Ge$_{3}$Si$_{3}$N$_{8}$ [Pm], Al$_{Si}$ defect (site 2 of 3), 1 in 6 / DFT-LDA (remark: doubtful) / net spin magnetic moment per cell 0.461 μB / highest spin magnetic moment among all atomic sites 0.109 μB
Sr2GaSbO6 [P4/mbm], neutral Sr vacancy, 40-atom cell / DFT (PBE) (remark: doubtful: the moment doesn't fit the electron count, so bands are partly filled on this k-mesh) / net spin magnetic moment per cell 1.481 μB / highest spin magnetic moment among all atomic sites 0.160 μB
Li$_{3}$PSeS$_{3}$ [Cm], Cl$_{Se}$ defect, 1 in 8 / DFT (r2SCAN) / net spin magnetic moment per cell 1 μB / highest spin magnetic moment among all atomic sites 0.228 μB
ilmenite-type NiTiO$_{3}$, neutral V$_{O}$ defect, 40-atom cell / DFT (r2SCAN) (remark: not the ground state) / net spin magnetic moment per cell 14 μB / highest spin magnetic moment among all atomic sites 1.596 μB
In$_{3}$GaS$_{6}$ [R3], neutral In$_{i}$ defect, 30-atom cell / hybrid DFT (HSE06) (remark: doubtful) / net spin magnetic moment per cell 0.000 μB / highest spin magnetic moment among all atomic sites 0.000 μB
ScInAl$_{2}$O$_{6}$ [R3], neutral F$_{i}$ defect, 40-atom cell / DFT (PBE) / net spin magnetic moment per cell 1 μB / highest spin magnetic moment among all atomic sites 0.150 μB
MgCd$_{2}$Zn$_{3}$O$_{6}$ [C2], neutral V$_{Zn}$ defect (site 1 of 2), 36-atom cell / r²SCAN+rVV10 / net spin magnetic moment per cell 2 μB / highest spin magnetic moment among all atomic sites 0.289 μB
MgZn$_{3}$S$_{3}$Te [P3m1], P$_{Te}$ defect, 1 in 4 / DFT (PBEsol) (remark: doubtful: the moment doesn't fit the electron count, so bands are partly filled on this k-mesh) / net spin magnetic moment per cell 0.556 μB / highest spin magnetic moment among all atomic sites 0.071 μB
Mg$_{2}$ZnO$_{3}$ [P$\bar{3}$m1], neutral V$_{Mg}$ defect (site 1 of 3), 48-atom cell / r²SCAN+D3(BJ) (remark: doubtful: the moment doesn't fit the electron count, so bands are partly filled on this k-mesh) / net spin magnetic moment per cell 1.888 μB / highest spin magnetic moment among all atomic sites 0.229 μB
ReO3-type WO$_{3}$, neutral V$_{W}$ defect, 32-atom cell / DFT (PBE) / net spin magnetic moment per cell 6 μB / highest spin magnetic moment among all atomic sites 0.739 μB
In$_{5}$AlP$_{6}$ [P$\bar{4}$m2], neutral V$_{P}$ defect (site 2 of 3), 24-atom cell / DFT (PBEsol) (remark: doubtful: the moment doesn't fit the electron count, so bands are partly filled on this k-mesh) / net spin magnetic moment per cell 0.852 μB / highest spin magnetic moment among all atomic sites 0.065 μB
Mg$_{2}$TiSiO$_{6}$ [Cm], neutral V$_{Mg}$ defect (6-fold site), 30-atom cell / DFT (PBE) (remark: doubtful: the moment doesn't fit the electron count, so bands are partly filled on this k-mesh) / net spin magnetic moment per cell 1.408 μB / highest spin magnetic moment among all atomic sites 0.448 μB
Bi$_{3}$Te$_{2}$Se [P3m1], neutral V$_{Bi}$ defect (site 3 of 6), 36-atom cell / PBE+D3(BJ) / net spin magnetic moment per cell 0.974 μB / highest spin magnetic moment among all atomic sites 0.065 μB
SbPO$_{4}$ [P2$_{1}$/m], Sn$_{P}$ defect, 1 in 4 / vdW-DF2 (remark: doubtful) / net spin magnetic moment per cell 0.111 μB / highest spin magnetic moment among all atomic sites 0.031 μB
CaIn$_{2}$As$_{2}$ [P6$_{3}$/mmc], neutral In$_{Ca}$ defect, 30-atom cell / RPBE (remark: doubtful: the moment doesn't fit the electron count, so bands are partly filled on this k-mesh) / net spin magnetic moment per cell 0.505 μB / highest spin magnetic moment among all atomic sites 0.081 μB
InGa$_{3}$Al$_{2}$N$_{6}$ [P3m1], neutral V$_{Ga}$ defect (site 2 of 3), 36-atom cell / PBE+D3(BJ) / net spin magnetic moment per cell 3 μB / highest spin magnetic moment among all atomic sites 0.724 μB